First-principles data

With transition-state theory on r2SCAN+rVV10, we obtain for the reaction RuCp2 → C10H9Ru* + H* (by C-H scission, with the H going to the surface's N; RuCp2 = bis(cyclopentadienyl)ruthenium) at a full inhibitor layer of acetylacetone (enol) (bound by Hacac → C5H7O2* + ½ H2; 3.4 per nm²), less one molecule per cell, on TiN (100), bare (1.78 nm² cell, gas at 10 Pa) (remark: not checked against measurements; with estimated vibrations) an Arrhenius parameter E_a for the rate constant from the adsorbed state at 250 °C of 2.13 eV, a log10 of the prefactor of the reaction from the adsorbed state in s⁻¹ at 250 °C of 12.8, a log10 of the rate constant from the adsorbed state in s⁻¹ at 250 °C of -7.7, a log10 of the back-reaction rate constant in s⁻¹ at 250 °C of 8.1 and a base-10 logarithm of the per-site forward rate in s⁻¹ at 250 °C, assuming no reverse reaction of -15.5.

With transition-state theory on rev-vdW-DF2//r2SCAN+rVV10, we obtain for the reaction SiH3Me → SiH2Me* + H* (opening one of the surface's Si-O bonds; SiH3Me = methylsilane) on dried amorphous SiO2 surface exposing strained Si sites (free OH density 1.4 nm⁻²) (1.45 nm² cell, gas at 10 Pa) (remark: this method missed its lab check on sticking probabilities; one patch of a glass that a learned potential made; the slab has a lower form) an Arrhenius parameter E_a for the rate constant from the adsorbed state at 250 °C of 0.30 eV, a log10 of the rate constant from the adsorbed state in s⁻¹ at 250 °C of 7.9, a log10 of the back-reaction rate constant in s⁻¹ at 250 °C of -1.6 and a base-10 logarithm of the per-site forward rate in s⁻¹ at 250 °C, assuming no reverse reaction of -0.1.

Calculations on the reaction [CHO2]* + Mo(CO)6 → [CHO2]Mo(CO)5* + CO at a full inhibitor layer of HCOOH (bound by HCOOH + NH2* → CHO2* + NH3; 4.3 per nm²), less one molecule per cell, on amorphous Si3N4 with surface densities of 4.3 NH2 and 4.3 NH per nm² (1.16 nm² cell, gas at 10 Pa) with transition-state theory on r2SCAN+rVV10 (remark: not checked against measurements; its edge-sharing tetrahedra may be unusually reactive; one patch of a glass that a learned potential made; the slab has a lower form; with estimated vibrations) yield an Arrhenius parameter E_a for the rate constant from the adsorbed state at 250 °C of 1.26 eV, a log10 of the prefactor of the reaction from the adsorbed state in s⁻¹ at 250 °C of 13.3, a log10 of the rate constant from the adsorbed state in s⁻¹ at 250 °C of 1.1, a log10 of the back-reaction rate constant in s⁻¹ at 250 °C of 7.5, a k_B T² d ln k_des/dT for the gaseous product at 250 °C of 0.15 eV and a log10 of the prefactor of desorption of the gaseous product in s⁻¹ at 250 °C of 14.4.

With transition-state theory on optB88-vdW//r2SCAN+rVV10, we obtain for the reaction Mo(NtBu)2(NMe2)2 → Mo(NtBu)2(NMe2)* + NMe2* (Mo(NtBu)2(NMe2)2 = bis(tert-butylimido)bis(dimethylamido)molybdenum) at a full inhibitor layer of trimethoxy(propyl)silane (bound by Si(nPr)(OMe)3 → SiC5H13O2* + CH2O* + ½ H2; 2.0 per nm²), less one molecule per cell, on W(110) (clean surface) (1.48 nm² cell, gas at 10 Pa) (remark: not checked against measurements; a higher saddle may lie on the way; an unconfirmed saddle; the reference layer relaxed to a lower form; with estimated vibrations) an Arrhenius parameter E_a for the rate constant from the adsorbed state at 250 °C of 0.56 eV, a log10 of the rate constant from the adsorbed state in s⁻¹ at 250 °C of 7.7, a log10 of the back-reaction rate constant in s⁻¹ at 250 °C of 8.8 and a base-10 logarithm of the per-site forward rate in s⁻¹ at 250 °C, assuming no reverse reaction of 4.0.

With transition-state theory on optB88-vdW//r2SCAN+rVV10, we obtain for the reaction MoCl5 → MoCl4* + Cl* on a-HfO2 (6.7 OH/nm²) (1.19 nm² cell, gas at 10 Pa) (remark: r2SCAN+rVV10 missed its lab check on sticking probabilities; includes a rearrangement of the surface; one patch of a glass that a learned potential made; other bonds change too) an Arrhenius parameter E_a for the rate constant from the adsorbed state at 250 °C of 0.34 eV and a log10 of the rate constant from the adsorbed state in s⁻¹ at 250 °C of 8.7.

With transition-state theory on r2SCAN+rVV10, we obtain for the reaction HfCp(NMe2)3 → C11H22HfN3* + H* (by C-H scission; HfCp(NMe2)3 = (cyclopentadienyl)tris(dimethylamido)hafnium) at a full inhibitor layer of CF3COOH (bound by CF3COOH → C2O2F3* + ½ H2; 6.3 per nm²) on Ru(0001) (clean surface) (1.57 nm² cell, gas at 10 Pa) (remark: not checked against measurements; from a constrained structure, not a true saddle; the adsorbed precursor is ionized, so this holds only at about one per cell; the inhibitors move aside, over an unknown barrier; with estimated vibrations) an Arrhenius parameter E_a for the rate constant from the adsorbed state at 250 °C of 4.67 eV, a log10 of the prefactor of the reaction from the adsorbed state in s⁻¹ at 250 °C of 8.4 and a log10 of the rate constant from the adsorbed state in s⁻¹ at 250 °C of -36.6.

Calculations on the reaction MoOCl4 → MoOCl3* + Cl* at a full inhibitor layer of butanethiol (bound by BuSH → C4H9S* + ½ H2; 5.9 per nm²), less one molecule per cell, on Mo(110) (clean surface) (1.54 nm² cell, gas at 10 Pa) with transition-state theory on rev-vdW-DF2//r2SCAN+rVV10 (remark: not checked against measurements; an unconfirmed saddle; its electronic state is in doubt; the inhibitors move aside, over an unknown barrier; with estimated vibrations) yield an Arrhenius parameter E_a for the rate constant from the adsorbed state at 400 °C of 0.12 eV, a log10 of the rate constant from the adsorbed state in s⁻¹ at 400 °C of 12.3 and a base-10 logarithm of the per-site forward rate in s⁻¹ at 400 °C, assuming no reverse reaction of 4.1.

With transition-state theory on optB88-vdW//r2SCAN+rVV10, we obtain for the reaction MoO2Cl2 → MoOCl* + O* + Cl* (in which further bonds part too) on bare C54-TiSi2(001) (1.57 nm² cell, gas at 10 Pa) (remark: r2SCAN+rVV10 missed its lab check on sticking probabilities; a lower path may exist; other bonds change too; the slab has a lower form; with estimated vibrations) an Arrhenius parameter E_a for the rate constant from the adsorbed state at 250 °C of 0.27 eV, a log10 of the rate constant from the adsorbed state in s⁻¹ at 250 °C of 10.1, a log10 of the back-reaction rate constant in s⁻¹ at 250 °C of 4.1 and a log10 of the reaction probability at 250 °C of 0.0.

With transition-state theory on r2SCAN+rVV10, we obtain for the reaction Hf(NO3)4 → HfN4O12* (with its ring open) on Co(0001) (clean surface) (0.84 nm² cell, gas at 10 Pa) (remark: this method missed its lab check on sticking probabilities; a lower path may exist; a lower, reacted state exists) an Arrhenius parameter E_a for the rate constant from the adsorbed state at 250 °C of 0.02 eV, a log10 of the prefactor of the reaction from the adsorbed state in s⁻¹ at 250 °C of 13.1, a log10 of the rate constant from the adsorbed state in s⁻¹ at 250 °C of 12.9, a log10 of the back-reaction rate constant in s⁻¹ at 250 °C of -7.9 and a log10 of the reaction probability at 250 °C of 0.0.

With transition-state theory on r2SCAN+rVV10, we obtain for the reaction SiH2(NEt2)2 → SiH(NEt2)2* + H* (SiH2(NEt2)2 = bis(diethylamino)silane) on Cu(111) (clean surface) (1.48 nm² cell, gas at 10 Pa) (remark: this method missed its lab check on sticking probabilities) an Arrhenius parameter E_a for the rate constant from the adsorbed state at 250 °C of 0.04 eV, a log10 of the prefactor of the reaction from the adsorbed state in s⁻¹ at 250 °C of 13.4, a log10 of the rate constant from the adsorbed state in s⁻¹ at 250 °C of 13.0, a log10 of the back-reaction rate constant in s⁻¹ at 250 °C of 9.4 and a log10 of the reaction probability at 250 °C of 0.0.

With transition-state theory on optB88-vdW//r2SCAN+rVV10, we obtain for the reaction [C2H5O]* + MoCl5 → Cl* + [C2H5O]MoCl4 at a full inhibitor layer of ethanol (bound by EtOH + OH* → C2H5O* + H2O; 3.4 per nm²) on amorphous MoO3, OH coverage 4.1 nm⁻² (native MoOx model) (1.46 nm² cell, gas at 10 Pa) (remark: not checked against measurements; from a constrained structure, not a true saddle; one patch of a glass that a learned potential made; the products lie above the transition state; with estimated vibrations) an Arrhenius parameter E_a for the rate constant from the adsorbed state at 400 °C of 0.68 eV, a log10 of the rate constant from the adsorbed state in s⁻¹ at 400 °C of 8.1 and a log10 of the reaction probability at 400 °C of 0.0.

Calculations on the reaction [C4H9O3P]H* + HfCl4 → [C4H9O3P]HfCl3* + HCl at a full inhibitor layer of butylphosphonic acid (bound by BuPO3H2 + OH* → PC4H10O3* + H2O; 5.4 per nm²) on a-Al2O3 (7.2 OH/nm²) (1.11 nm² cell, gas at 10 Pa) with transition-state theory on rev-vdW-DF2//r2SCAN+rVV10 (remark: not checked against measurements; from a constrained structure, not a true saddle; one patch of a glass that a learned potential made; the reference layer relaxed to a lower form; the slab has a lower form; the top may be a constrained point on the way into the layer; with estimated vibrations) yield an Arrhenius parameter E_a for the rate constant from the adsorbed state at 250 °C of 0.80 eV, a log10 of the rate constant from the adsorbed state in s⁻¹ at 250 °C of 4.8 and a log10 of the reaction probability at 250 °C of -9.3.

Calculations on the reaction N-H* + MoCl5 → N-MoCl4* + HCl at a full inhibitor layer of (dimethylamino)trimethylsilane (bound by SiMe3(NMe2) + H* → SiC3H9* + C2H7N; 2.5 per nm²) on amorphous Si2N2O with 1.7 NH2, 3.4 OH and 3.4 NH per nm² (1.18 nm² cell, gas at 10 Pa) with transition-state theory on HSE06-D3(BJ)//r2SCAN+rVV10 (remark: not checked against measurements; its edge-sharing tetrahedra may be unusually reactive; its electronic state is in doubt; one patch of a glass that a learned potential made; the slab has a lower form; with estimated vibrations) yield an Arrhenius parameter E_a for the rate constant from the adsorbed state at 400 °C of 0.29 eV and a log10 of the rate constant from the adsorbed state in s⁻¹ at 400 °C of 7.4.

Calculations on the reaction Ru(EtCp)2 → C14H17Ru* + H* (by C-H scission, and then H2O leaves to the gas; Ru(EtCp)2 = bis(ethylcyclopentadienyl)ruthenium) at a full inhibitor layer of acetic acid (bound by AcOH + OH* → C2H3O2* + H2O; 5.6 per nm²), less one molecule per cell, on model native oxide of Cu: Cu2O(100), bridging OH coverage 5.6 per nm² (1.43 nm² cell, gas at 10 Pa) with transition-state theory on HSE06-D3(BJ)//r2SCAN+rVV10 (remark: not checked against measurements; with estimated vibrations) yield an Arrhenius parameter E_a for the rate constant from the adsorbed state at 250 °C of 2.06 eV, a log10 of the rate constant from the adsorbed state in s⁻¹ at 250 °C of -7.0, a log10 of the back-reaction rate constant in s⁻¹ at 250 °C of 5.2, a k_B T² d ln k_des/dT for the gaseous product at 250 °C of 0.85 eV, a base-10 logarithm of the product desorption rate constant in s⁻¹ at 250 °C of 8.3 and a log10 of the reaction probability at 250 °C of -18.7.

With transition-state theory on optB88-vdW//r2SCAN+rVV10, we obtain for the reaction HfCl4 → HfCl3* + Cl* on Ir(111) (clean surface) (1.02 nm² cell, gas at 10 Pa) (remark: r2SCAN+rVV10 missed its lab check on sticking probabilities) an Arrhenius parameter E_a for the rate constant from the adsorbed state at 250 °C of 0.42 eV, a log10 of the rate constant from the adsorbed state in s⁻¹ at 250 °C of 9.3, a log10 of the back-reaction rate constant in s⁻¹ at 250 °C of 11.8 and a base-10 logarithm of the per-site forward rate in s⁻¹ at 250 °C, assuming no reverse reaction of 4.1.

Calculations on the reaction pyridine → C5H4N* + H* (by C-H scission) on wurtzite-structure (B4) CoO(0001) with 5.7 bridging OH per nm², standing in for the native oxide of cobalt (1.40 nm² cell, gas at 10 Pa) with transition-state theory on optB88-vdW//r2SCAN+rVV10 (remark: r2SCAN+rVV10 missed its lab check on sticking probabilities; a lower path may exist; includes a rearrangement of the surface; other bonds change too; this method nearly closes the oxide's gap) yield an Arrhenius parameter E_a for the rate constant from the adsorbed state at 250 °C of 0.84 eV, a log10 of the rate constant from the adsorbed state in s⁻¹ at 250 °C of 4.8 and a base-10 logarithm of the per-site forward rate in s⁻¹ at 250 °C, assuming no reverse reaction of 2.9.